First-principles data

At the r2SCAN+rVV10 level, trigonal Pb2GeSiO6 [P-31c] shows a magnetization M of 0.00 μB per atom.
According to r2SCAN, orthorhombic BaRh2B2 [Fddd] has a magnetization M of 0.00 μB per atom.